Calculated properties

HSE06 run on 4H-silicon carbide (space group P6₃mc, #186), B dopant on a C site, 4H polytype, charge +1, spin 1, on the quasi-cubic site of C, about Cs symmetry, nucleus: Si with 3 C at 1.88 to 1.89 Å and 1 B at 1.93 Å, 1.93 Å from the atom with the most spin (remark: the ground state is unsure) finished: net spin on the atom (in its Voronoi cell) = 0.002 electrons, net s spin on the atom (in its PAW sphere) = -0.004 electrons, net p spin on the atom (in its PAW sphere) = -0.010 electrons, net d spin on the atom (in its PAW sphere) = 0.011 electrons
DD-PBE0 on HSE06 geometries run on diamond cubic Si (space group Fd-3m), vanadium (V, which isn't a vacancy) on Si's site, charge 0, spin 1/2, about D2d symmetry, nucleus: Si with 4 Si at 2.35 to 2.36 Å, 5.98 Å from the atom with the most spin, mean of 8 alike (remark: the ground state is unsure; sensitive to the k-mesh) finished: net spin on the atom (in its Voronoi cell) = -0.004 electrons
r²SCAN on HSE06 geometries run on monoclinic hafnia (space group P2₁/c, #14), H–F defect pair (Hᵢ–Fᵢ), charge +1, spin 1/2, about C1 symmetry, nucleus: Hf with 7 O at 2.05 to 2.32 Å and 1 F at 2.22 Å, 2.21 Å from the atom with the most spin finished: net spin on the atom (in its Voronoi cell) = -0.003 electrons